DFT results

crystal & symmetry & system & theory & remark & result \\
\hline
orthorhombic PbMg2ZnTe4 & #25 & - & HSE & - & calculated lowest direct band-gap energy E_dir 2.376 eV \\
rhombohedral Cd7Se3Te4 & #160 & +3.6% shear deformation between [1-100] and [0001] & HSE & - & calculated lowest direct band-gap energy E_dir 1.013 eV \\
Al2SSe2 & Cc & - & HSE & - & calculated lowest direct band-gap energy E_dir 3.695 eV; mh* (harmonic average over directions) 0.781 m0 \\
monoclinic C3H9ISn & #11 & 4.5 GPa & DD-r²SCANH & doubtful: the cells may differ in a second way, such as a distortion that only some of them made, so their differences needn't come from the stated change & calculated lowest direct band-gap energy E_dir 5.589 eV \\